First-principles data

[LAK on r2SCAN geometries] amorphous InGaZnO4 of low density (5.24 g/cm³), Ga atom (neighbours O at 1.85, 1.86 and 1.87 Å; nearest metal Ga at 2.95 Å; 1.8 Å from the defect) with the most spin in its sphere at an O vacancy (charge +1; the missing O was bonded to 1 Ga and 3 Zn; nearest metals Ga at 1.8 Å, Zn at 2.5 Å, Zn at 2.5 Å, Zn at 2.7 Å and Zn at 3.7 Å) (remark: a learned potential made the glass; this form is never the stable one in HSE06): net s spin on the atom (in its PAW sphere) = 0.135 electrons, net p spin on the atom (in its PAW sphere) = 0.116 electrons, net d spin on the atom (in its PAW sphere) = 0.000 electrons
[PBEsol on r2SCAN geometries] rearranged form of amorphous SiO2 with F, one impact of a neutral 15 eV Ar atom, incident along the normal, aimed at a point 0.1 Å from the highest Si atom, on a line that passes 0.89 Å from F 0.8 Å above the top and 0.10 Å from Si 0.4 Å below the top, slab at 0 K, at the moment of the greatest force on the projectile (remark: not checked against measurements; one trajectory, not a mean; a learned potential made the glass): potential energy (relative to the slab at rest and the projectile far away) = 4.26 eV